Compound & System & Functional & Closest Hf···H contact, Hf of the molecule to H of the surface [Å] & net Bader charge of the adsorbed molecule [e] \\
\hline
(0001) surface of cobalt with all fcc hollow sites occupied by hydrogen atoms & HfCl4 adsorbed, cell footprint 0.84 nm² & r2SCAN+rVV10 & 3.57 & -0.02 \\